crystal; system; method; remark; result
amorphous 1:2:1 indium-gallium-zinc oxide; "O atom (bonded to 1 In and 2 Ga; 3.30 Å from the defect) at an O vacancy with one H 3.5 Å away (charge -1; as H on metal; the missing O was bonded to 1 In and 2 Ga; the metals nearest to the vacant site are In at 1.5 Å, Ga at 1.7 Å, In at 2.6 Å, Ga at 2.9 Å and Ga at 3.2 Å)"; DFT (r2SCAN); "such values missed their lab check; a learned potential made the glass; metals trap two of the electrons, and in HSE06 such forms are almost never as stable as charge +1"; "nuclear quadrupole coupling constant C_Q of ¹⁷O 5.72 MHz; η (EFG) 0.39"
amorphous 1:1:2 indium-gallium-zinc oxide; "O atom (neighbours Ga at 1.81 Å (which has 4 O), Ga at 2.01 Å (4 O), In at 2.11 Å (4 O); 2.4 Å from the defect) at interstitial H (charge -1; as H on metal; nearest metals Ga at 1.6 Å, In at 2.2 Å, Zn at 2.6 Å, Zn at 2.7 Å and Ga at 3.6 Å)"; LAK on r2SCAN geometries; "such values missed their lab check; a learned potential made the glass; usually not the lowest form at this charge; includes a lasting rearrangement of the glass"; "nuclear quadrupole coupling constant C_Q of ¹⁷O 4.37 MHz; η (EFG) 0.53"
amorphous 3:2:1 indium-gallium-zinc oxide; "O atom (bonded to 2 In and 2 Ga; 3.62 Å from the defect) at interstitial H (charge -1; as H on metal; nearest metals In at 1.8 Å, Ga at 2.4 Å, Ga at 2.9 Å, In at 2.9 Å and Zn at 3.0 Å)"; LAK on r2SCAN geometries; "such values missed their lab check; a learned potential made the glass; usually not the lowest form at this charge"; nuclear quadrupole coupling constant C_Q of ¹⁷O 2.43 MHz
amorphous Ga-Zn-O with Ga:Zn = 2:1; "O atom (bonded to 1 Ga and 2 Zn; 2.62 Å from the defect) at interstitial H (charge +1; as a hydroxyl; nearest metals Ga at 2.4 Å, Ga at 2.6 Å, Zn at 2.6 Å, Ga at 2.6 Å and Zn at 3.2 Å)"; DFT (r2SCAN); "such values missed their lab check; a learned potential made the glass; the sign means little, as η is near 1"; "nuclear quadrupole coupling constant C_Q of ¹⁷O -3.18 MHz; η (EFG) 0.95"
amorphous In-Ga-O with In:Ga = 2:1; "O atom (bonded to 2 In and 1 Ga; 3.44 Å from the defect) at an O vacancy holding one H (charge +1; as H on metal; the missing O was bonded to 4 In; nearest metals In at 2.2 Å, In at 2.2 Å, In at 2.5 Å, In at 2.6 Å and Ga at 3.6 Å)"; LAK on r2SCAN geometries; "such values missed their lab check; a learned potential made the glass"; nuclear quadrupole coupling constant C_Q of ¹⁷O 3.94 MHz
amorphous In-Ga-O with In:Ga = 1:2; "O atom (bonded to 1 In and 2 Ga; 3.28 Å from the defect) at an O vacancy holding one H (charge +1; as H on metal; the missing O was bonded to 1 In and 3 Ga; nearest metals Ga at 1.9 Å, Ga at 1.9 Å, Ga at 2.2 Å, In at 2.3 Å and Ga at 3.4 Å)"; LAK on r2SCAN geometries; "such values missed their lab check; a learned potential made the glass"; nuclear quadrupole coupling constant C_Q of ¹⁷O 5.00 MHz
amorphous Ga-Zn-O with Ga:Zn = 5:1; "O atom (bonded to 3 Ga; 3.02 Å from the defect) (the higher in coupling of 2 such) at an O vacancy with one H 2.0 Å away (charge -1; as H on metal; the missing O was bonded to 3 Ga; the metals nearest to the vacant site are Ga at 1.2 Å, Ga at 1.5 Å, Ga at 2.9 Å, Ga at 3.3 Å and Ga at 3.5 Å)"; DFT (r2SCAN); "such values missed their lab check; a learned potential made the glass; metals trap two of the electrons; includes a lasting rearrangement of the glass"; "nuclear quadrupole coupling constant C_Q of ¹⁷O 6.11 MHz; η (EFG) 0.15"
amorphous In-Ga-Zn oxide (In:Ga:Zn = 1:3:2); "O atom (bonded to 2 In and 2 Ga; 3.17 Å from the defect) at interstitial H (charge -1; as a hydroxyl; nearest metals Ga at 2.5 Å, Zn at 2.5 Å, Zn at 2.6 Å, Ga at 2.7 Å and In at 2.9 Å)"; HSE06 on r2SCAN geometries; "such values missed their lab check; a learned potential made the glass; metals trap two of the electrons, and in HSE06 such forms are almost never as stable as charge +1; includes a lasting rearrangement of the glass"; nuclear quadrupole coupling constant C_Q of ¹⁷O -3.30 MHz
amorphous In-Zn-O with In:Zn = 5:1; "O atom (bonded to 1 In and 3 Zn; 2.89 Å from the defect) at an O vacancy holding two H (charge +2; as one H on metal and a hydroxyl; the missing O was bonded to 2 In and 1 Zn; nearest metals Zn at 1.8 Å, In at 2.2 Å, In at 2.5 Å, In at 3.4 Å and In at 3.4 Å)"; DFT (r2SCAN); "such values missed their lab check; a learned potential made the glass; the sign means little, as η is near 1"; "nuclear quadrupole coupling constant C_Q of ¹⁷O -2.48 MHz; η (EFG) 0.90"
amorphous 1:4:1 indium-gallium-zinc oxide; "O atom (bonded to 2 Ga and 2 Zn; 3.67 Å from the defect) at an O vacancy holding one H (charge +1; as H on metal; the missing O was bonded to 3 Ga and 1 Zn; nearest metals Ga at 1.8 Å, Ga at 2.0 Å, Ga at 2.4 Å, Zn at 2.6 Å and Ga at 3.6 Å)"; LAK on r2SCAN geometries; "such values missed their lab check; a learned potential made the glass"; nuclear quadrupole coupling constant C_Q of ¹⁷O -2.16 MHz
amorphous In-Zn oxide (In:Zn = 1:2); O atom (bonded to 2 In and 2 Zn at 1.87 to 2.17 Å), defect-free, quenched sample 4; HSE06 on r2SCAN geometries; "such values missed their lab check; a learned potential made the glass"; nuclear quadrupole coupling constant C_Q of ¹⁷O 0.93 MHz
amorphous Ga-Zn-O with Ga:Zn = 1:1; "O atom (bonded to 2 Ga and 1 Zn; 2.77 Å from the defect) at interstitial H (charge -1; as H on metal; nearest metals Zn at 1.7 Å, Zn at 1.7 Å, Ga at 2.6 Å, Ga at 3.0 Å and Zn at 3.4 Å)"; DFT (r2SCAN); "such values missed their lab check; a learned potential made the glass; the structure isn't a minimum in HSE06; usually not the lowest form at this charge"; "nuclear quadrupole coupling constant C_Q of ¹⁷O 5.05 MHz; η (EFG) 0.36"
amorphous Ga-Zn-O with Ga:Zn = 1:5; "O atom (bonded to 1 Ga and 2 Zn; 2.72 Å from the defect) at an O vacancy (charge 0; the missing O was bonded to 1 Ga and 3 Zn; nearest metals Zn at 1.4 Å, Zn at 1.8 Å, Zn at 1.9 Å, Ga at 3.0 Å and Zn at 3.4 Å)"; DFT (r2SCAN); "such values missed their lab check; a learned potential made the glass; includes a lasting rearrangement of the glass"; "nuclear quadrupole coupling constant C_Q of ¹⁷O 3.19 MHz; η (EFG) 0.72"
amorphous Ga-Zn oxide (Ga:Zn = 1:2); "O atom (bonded to 3 Zn; 2.80 Å from the defect) at interstitial H (charge -1; as a hydroxyl; nearest metals Zn at 2.4 Å, Zn at 2.5 Å, Ga at 2.6 Å, Zn at 2.7 Å and Ga at 3.2 Å)"; DFT (r2SCAN); "such values missed their lab check; a learned potential made the glass; the structure isn't a minimum in HSE06; metals trap two of the electrons, and in HSE06 such forms are almost never as stable as charge +1; includes a lasting rearrangement of the glass"; "nuclear quadrupole coupling constant C_Q of ¹⁷O 4.44 MHz; η (EFG) 0.21"
amorphous In-Ga-O with In:Ga = 1:5; "O atom (bonded to 1 In and 2 Ga; 3.36 Å from the defect) at an O vacancy with two H 4.2 and 7.2 Å away (charge +2; as one H on metal and a hydroxyl; the missing O was bonded to 3 Ga; the metals nearest to the vacant site are Ga at 1.9 Å, Ga at 2.2 Å, Ga at 2.3 Å, Ga at 3.0 Å and Ga at 3.0 Å)"; LAK on r2SCAN geometries; "such values missed their lab check; a learned potential made the glass"; nuclear quadrupole coupling constant C_Q of ¹⁷O 4.78 MHz
amorphous In-Ga oxide (In:Ga = 3:1); "O atom (bonded to 4 In; 3.63 Å from the defect) at an O vacancy holding one H (charge +1; as H on metal; the missing O was bonded to 3 In and 1 Ga; nearest metals Ga at 2.0 Å, In at 2.1 Å, In at 2.2 Å, In at 2.4 Å and In at 3.6 Å)"; HSE06 on r2SCAN geometries; "such values missed their lab check; a learned potential made the glass"; nuclear quadrupole coupling constant C_Q of ¹⁷O 2.80 MHz
amorphous Ga2O3; "O atom (neighbours Ga at 1.83 Å (which has 4 O), Ga at 1.92 Å (4 O), Ga at 1.98 Å (5 O); 1.82 Å from the defect) at an O vacancy (charge +2; the missing O was bonded to 3 Ga; nearest metals Ga at 2.0 Å, Ga at 2.2 Å, Ga at 2.6 Å, Ga at 3.1 Å and Ga at 3.4 Å)"; DFT (r2SCAN); "such values missed their lab check; a learned potential made the glass"; "nuclear quadrupole coupling constant C_Q of ¹⁷O 6.49 MHz; η (EFG) 0.13"
amorphous In-Zn-O with In:Zn = 2:1; "O atom (bonded to 1 In and 3 Zn; 3.54 Å from the defect) at interstitial H (charge +1; as a hydroxyl; nearest metals In at 2.6 Å, Zn at 2.6 Å, In at 2.7 Å, In at 2.7 Å and In at 3.0 Å)"; HSE06 on r2SCAN geometries; "such values missed their lab check; a learned potential made the glass; includes a lasting rearrangement of the glass"; nuclear quadrupole coupling constant C_Q of ¹⁷O -1.40 MHz
amorphous 2:3:1 indium-gallium-zinc oxide; "O atom (bonded to 2 Ga and 1 Zn; 3.26 Å from the defect) at an O vacancy holding two H (charge +2; as one H on metal and a hydroxyl; the missing O was bonded to 2 In and 1 Ga; nearest metals Ga at 1.8 Å, In at 2.1 Å, In at 2.5 Å, Ga at 2.9 Å and Zn at 3.1 Å)"; LAK on r2SCAN geometries; "such values missed their lab check; a learned potential made the glass"; nuclear quadrupole coupling constant C_Q of ¹⁷O 5.21 MHz
amorphous In-Ga-Zn oxide (In:Ga:Zn = 2:1:3); "O atom (of a hydroxyl; neighbours Zn at 2.07 Å (which has 4 O), In at 2.18 Å (6 O), In at 2.38 Å (5 O); H at 0.972 Å; 0.97 Å from the defect) at interstitial H (charge -1; as a hydroxyl; nearest metals Zn at 2.5 Å, In at 2.5 Å, Zn at 2.5 Å, Zn at 2.6 Å and In at 2.7 Å)"; DFT (r2SCAN); "such values missed their lab check; a learned potential made the glass; it may ionize in a larger cell; metals trap two of the electrons, and in HSE06 such forms are almost never as stable as charge +1"; "nuclear quadrupole coupling constant C_Q of ¹⁷O -6.00 MHz; η (EFG) 0.24"
amorphous 1:3:6 indium-gallium-zinc oxide; "O atom (bonded to 1 Ga and 2 Zn; to 1 Ga and 3 Zn without the defect; 2.72 Å from the defect) at an O vacancy holding one H (charge -1; as H on metal; the missing O was bonded to 1 Ga and 3 Zn; nearest metals Zn at 1.7 Å, Ga at 1.8 Å, Zn at 2.1 Å, Zn at 2.1 Å and Ga at 3.4 Å)"; DFT (r2SCAN); "such values missed their lab check; a learned potential made the glass; it may ionize in a larger cell; metals trap two of the electrons, and in HSE06 such forms are almost never as stable as charge +1; the sign means little, as η is near 1"; "nuclear quadrupole coupling constant C_Q of ¹⁷O -2.55 MHz; η (EFG) 0.96"
amorphous 5:1:6 indium-gallium-zinc oxide; O atom (bonded to 1 In and 3 Zn at 1.96 to 2.22 Å), defect-free, melt-quenched sample 7; DFT (r2SCAN); "such values missed their lab check; a learned potential made the glass"; "nuclear quadrupole coupling constant C_Q of ¹⁷O 2.10 MHz; η (EFG) 0.46"
underdense amorphous InGaZnO4 of density 4.75 g/cm³; "O atom (of a hydroxyl; neighbours Zn at 1.93 Å (which has 4 O), In at 2.06 Å (5 O); H at 0.972 Å; 0.97 Å from the defect) at interstitial H (charge -1; as a hydroxyl; nearest metals In at 2.5 Å, Zn at 2.7 Å, Zn at 2.7 Å, In at 3.6 Å and Ga at 3.6 Å)"; DFT (r2SCAN); "such values missed their lab check; a learned potential made the glass; metals trap two of the electrons, and in HSE06 such forms are almost never as stable as charge +1"; "nuclear quadrupole coupling constant C_Q of ¹⁷O -6.82 MHz; η (EFG) 0.57"
amorphous 10:1:1 indium-gallium-zinc oxide; O atom (bonded to 4 In at 2.12 to 2.21 Å), defect-free, melt-quenched sample 6; HSE06 on r2SCAN geometries; "such values missed their lab check; a learned potential made the glass"; nuclear quadrupole coupling constant C_Q of ¹⁷O 2.15 MHz